{"compound": "ThCr2Si2-type BaRu2As2", "method": "r2SCAN", "ΔH_f [eV/atom]": -0.81}